HSE06 gives Ni on Si's site near the interface of pseudomorphic Si0.75Ge0.25 on Si(001) (1.9 Å into Si from interface 1, 4-fold Si-coordinated site) (remark: one site in one model; this method missed its lab check) an a_iso (61Ni, atom with the most spin, q = -1) of 33.2 MHz.